Computed values

IrCu$_5$ [C2/m, no. 12] / DFT-r2SCAN / elastic tensor component C$_{46}$ 16.9 GPa
Ir$_2$AuZn$_4$ [Cmmm, no. 65] / DFT-r2SCAN / elastic tensor component C$_{11}$ 256 GPa / elastic tensor component C$_{12}$ 133 GPa / elastic tensor component C$_{13}$ 131 GPa / elastic tensor component C$_{22}$ 288 GPa / elastic tensor component C$_{23}$ 84.9 GPa / elastic tensor component C$_{33}$ 267 GPa